First-principles data

Q: What does HSE06 ΔSCF on r²SCAN+rVV10 geometries give for a surface Hf atom (bonded to 5 O and N, and to O of the adsorbate; 1.2 Å below the adsorbate-free surface's top heavy atom) beside adsorbed atomic O on aminated (001) surface of monoclinic HfO2 with 3.8 bridging NH2 and 3.8 bridging OH groups per nm² (coverage 0.95 per nm²) (remark: its lab check passed, but had no case like this; the surface is metastable, as it has a lower form; its calibration, in a metal, may not carry over; at best metastable, as a reacted form is lower; a bond of the surface opens; less sure for a transition metal in a compound)?
A: The Hf 4f7/2 binding energy (referenced to the vacuum level of the adsorbate-free surface, calibrated to one measured line) is 20.42 eV.